Calculated properties

double perovskite NiO6Sr2Te (C2/m) by r²SCAN+U → net magnetization 0.00 μB/atom
LiFe2O3 (Cc) by r²SCAN+U → ρ_calc 4.21 g/cc, formation energy with respect to competing phases 27 meV atom⁻¹
monoclinic Ge2O6Si (Cm) by r²SCAN+rVV10 → shear modulus 53.7 GPa, Young modulus 133 GPa
cubic CdCu3O12Ti4 (Im-3) by r2SCAN → largest atomic magnetic moment 0.64 μB, spontaneous magnetization 0.00 T, magnetic energy difference ΔE = E_other − EFM (lowest-energy other order) -7 meV per magnetic atom
hexagonal B6Sc2W (P63/mmc) by PBE → average volume per atom 9.3 Å3/atom
trigonal AlO6WY (P312) by r2SCAN → ρ_calc 6.21 g/cc, formation energy with respect to competing phases 29 meV atom⁻¹, cohesive energy 6.71 eV atom⁻¹
orthorhombic cadmium bromide (Pnnm) by HSE06 → theoretical band gap 3.07 eV [experiment: CdBr2 (R-3m): band gap 4.5 eV]
KAg4F4 (Cmmm) by PBE → average volume per atom 16.6 Å3/atom
monoclinic Ni2PSiTa2 (P21/m) by PBE → net magnetization 0.00 μB/atom
Zn2Sc2(CN2)5 (P-1) by r²SCAN+D4 → net magnetization 0.00 μB/atom
tetragonal Ir2LaP2 (I4/mmm) by PBE → heat of formation -0.94 eV atom⁻¹
monoclinic LaCm3O6 (C2/m) by r2SCAN → heat of formation -3.54 eV atom⁻¹